DFT results

At the r2SCAN meta-GGA level, PdBi [#194] shows a Bader volume averaged over Pd sites of 19.8 Å3 and a Bader volume averaged over Bi sites of 25.5 Å3.

At the r2SCAN+rVV10 level, Y6SiP2Te3 [#12] shows a C_abs/V of a small sphere in water (400–700 nm) of 12 μm²/μm³ and a C_abs/V of a small sphere in water (700–1350 nm) of 9.9 μm²/μm³.

At the r2SCAN meta-GGA level, ZrVAl6 [P4/mmm] shows a formation enthalpy of -0.4 eV/atom.

At the r2SCAN meta-GGA level, La8CoAg2 [C2/m] shows a number of electrons in occupied 4d states per Ag atom of 9.7 and a DOS-weighted average of E − E_F over occupied Ag 4d states of -5.31 eV.

At the r2SCAN+U level, Ti3V5O16 [#8] shows an effective density of states in the valence band at room temperature of 7.6e+20 cm^-3, a spacing between the uppermost valence band and the next one of like spin of 0.02 eV and an energy distance to the opposite-spin VBM of 1.58 eV.

At the r2SCAN meta-GGA level, UCu2As2 [#164] shows a mean Bader charge on uranium atoms of 1.65 e, a mean Bader charge on copper atoms of 0.21 e and a mean Bader charge on arsenic atoms of -1.03 e.

At the r2SCAN+rVV10 level, CsLi2AcSb2 [#164] shows an electric field gradient V_zz at Cs of -9.60 ×10²¹ V/m², a η of the EFG at Cs of 0.00, a magnitude of the Cs quadrupole coupling constant of 0.796 MHz, a highest NQR transition frequency for Cs of 0.171 MHz, an electric field gradient V_zz at Li of 0.27 ×10²¹ V/m² and a η of the EFG at Li of 0.00.

According to r2SCAN meta-GGA, Zr2Ni3Si5 [#72] has a Bader volume averaged over Zr sites of 13.8 Å3, a Bader volume averaged over Ni sites of 13.8 Å3 and a Bader volume averaged over Si sites of 13.8 Å3.

According to r2SCAN meta-GGA, La3NiPt2Sn3 [#189] has an average interband dielectric loss factor ε″ over the 800–2500 nm band of 35.

According to r2SCAN meta-GGA, Na3Ca3InP4 [#186] has a bulk modulus K of 41 GPa.

At the r2SCAN shifted to the HSE06 gap level, K3Sc3SnS8 [R-3m] shows an index of refraction at 589 nm for light polarized perpendicular to the c-axis of 2.52 and an index of refraction for c-polarized light (589 nm) of 2.28.

According to r2SCAN meta-GGA, LaZn3As3 [#148] has a second-order elastic constant C15 of -7.1 GPa.

At the r2SCAN+U level, Ba2CuFe2F14 [#2] shows a mean Bader charge on barium atoms of 1.78 e, a mean Bader charge on copper atoms of 1.65 e, a mean Bader charge on iron atoms of 2.17 e and a mean Bader charge on fluorine atoms of -0.68 e.

At the r2SCAN+U level, Ba3ZnW2O9 [#5] shows a number of electrons in occupied 5p states per Ba atom of 5.9, a band center ε_5p − E_VBM of occupied Ba states of -12.51 eV, a number of electrons in occupied 3d states per Zn atom of 9.9, a band center ε_3d − E_VBM of occupied Zn states of -6.40 eV, a number of electrons in occupied 5d states per W atom of 3.3 and a band center ε_5d − E_VBM of occupied W states of -5.22 eV.

According to r2SCAN meta-GGA, La3MoC3 [#63] has a second-order elastic constant C11 of 146 GPa, a second-order elastic constant C12 of 67.0 GPa, a second-order elastic constant C13 of 56.3 GPa, a second-order elastic constant C22 of 137 GPa, a second-order elastic constant C23 of 52.3 GPa and a second-order elastic constant C33 of 194 GPa.

According to r2SCAN meta-GGA, CaMg6Zn6 [P6/mmm] has a bulk resistivity times mean free path along the axis where the product is largest of 16.5 ×10⁻¹⁶ Ω m².